{"formula": "an Al vacancy with added 3 H near the interface of amorphous Al2O3 on amorphous InGaZnO4", "case": "1.8 Å into the amorphous Al2O3 from interface 1", "xc": "HSE06", "remark": "one site in one model; not checked against measurements", "binding energy (positive if bound) relative to 3 free H atoms (charge 0 before and after) [eV]": 15.37, "binding energy (positive if bound) relative to 3 free H atoms (Fermi level at the VBM of amorphous InGaZnO4) [eV]": 15.37}